{"formula": "thermal ALD of W on W(110) from WCl5, then (CH3)2NNH2", "case": "doses: 10 Pa for 2 s then 100 Pa for 10 s, with 5 s purges", "xc": "a mean-field microkinetic model on r²SCAN+rVV10//rev-vdW-DF2 (worse than guessing on published processes)", "remark": "this model missed its lab check; saturation is unsure, as dense layers rebuild the surface; no growth of W, with solid WCl3 favoured; that may be false, as this functional puts deposition too far uphill", "net growth per cycle (GPC) of W at 200 °C [atoms/nm²]": 0.00}